Computed values

C [Fd-3m], interstitial Co, charge -1 | HSE06 (remark: from a small supercell, whose images affect the defect strongly) | cobalt–carbon distance for the 3 closest carbon neighbors 1.72 Å | spring constant along the Co–C axis for each of the 3 nearest C atoms 28.0 eV/Å² | distance from Co to each of its 4th through 6th closest C neighbors 1.77 Å | bond-stretching force constant k between Co and its 4th through 6th closest C atoms 22.4 eV/Å² | distance between Co and its 7th closest C neighbour 2.00 Å | Co–C stretching force constant for the 7th nearest C atom 8.7 eV/Å²